Calculated properties

With DFT-r2SCAN, we obtain for N trapped at a vacancy of Ta in TaC in Fm-3m (remark: not checked against measurements) a log10 of the vacancies per host atom needed to trap half of the N (100 °C) of -37.5, a log10 of the vacancies per host atom needed to trap half of the N (400 °C) of -21.3 and a log10 of the vacancies per host atom needed to trap half of the N (800 °C) of -13.9. With PBEsol on rescaled r²SCAN geometries, we obtain for N trapped at a vacancy of Sc in Al3Sc in Pm-3m (remark: not checked against measurements) a log10 of the vacancies per host atom needed to trap half of the N (100 °C) of -3.5, a log10 of the vacancies per host atom needed to trap half of the N (400 °C) of -2.3 and a log10 of the vacancies per host atom needed to trap half of the N (800 °C) of -1.8. With PBEsol on rescaled r²SCAN geometries, we obtain for N bound to the Al vacancy in platinum dialuminide in No. 225 (remark: not checked against measurements; a lower, broken-up form of the interstitial isn't counted) a log10 of the vacancies per host atom needed to trap half of the N (100 °C) of -15.4, a log10 of the vacancies per host atom needed to trap half of the N (400 °C) of -8.7 and a log10 of the vacancies per host atom needed to trap half of the N (800 °C) of -5.6. With r²SCAN+rVV10 on rescaled r²SCAN geometries, we obtain for N trapped at a vacancy of Al in TiAl in P4/mmm (remark: not checked against measurements; run without spin, though r2SCAN would give the crystal moments) a log10 of the vacancies per host atom needed to trap half of the N (100 °C) of -11.2, a log10 of the vacancies per host atom needed to trap half of the N (400 °C) of -6.5 and a log10 of the vacancies per host atom needed to trap half of the N (800 °C) of -4.3.